DFT results

derived from AMSET without the carriers' screening of phonons (r²SCAN's bands fitted to HSE06's, with spin-orbit coupling), and from the phonons' Boltzmann equation (r²SCAN) predicts that monoclinic O8 Pd3 Sn1 (P2_1/c) has a maximum n-type thermoelectric figure of merit at 900 K (κ_L scaled from 300 K) of 0.19.

r²SCAN gives hexagonal N3 Re4 V1 (P-6m2) a mass density of 16.25 g/cm^3, an energy relative to the most stable decomposition products of 10 meV per atom, a cohesive energy per atom of 6.55 eV atom⁻¹ and a density of states at the Fermi level of 0.29 per eV per atom.

HSE predicts that tetragonal Al1 As4 Cu1 Ge1 Si1 (I-4) has a calculated energy gap of 0.98 eV.

Measurements on Cu2CdSiS4 (wurtz-stannite, Pmn21) find a band gap of 2.45 eV (300 K, indirect). HSE gives Cu2CdSiS4 (P-42m) a calculated energy gap of 2.01 eV.